DFT results

Within AM05, Ba₃NbFe₂S₉ (P3̄m1, No. 164) is found to have a density of states within about 0.4 eV of the Fermi level of 0.622 states/eV per atom, a spin polarisation near the Fermi level of -34.60 % and a largest spin moment on one atom of 2.928 μB.
NbGeC₂ (P3m1, No. 156) was studied in DFT-LDA, where its density of states within about 0.4 eV of the Fermi level equals 0.330 states/eV per atom.
Within r²SCAN, Ga₅Sb₃N₇As (P3m1, No. 156) (on the lattice of Ga5Al3N7As) is found to have a density of states within about 0.4 eV of the Fermi level of 0.147 states/eV per atom.
Within HISS, TaV₂Rh₃Ni₆ (C2/m, No. 12) (+4.5% biaxial strain in the (100) plane, other dimensions held) is found to have a density of states within about 0.4 eV of the Fermi level of 0.439 states/eV per atom.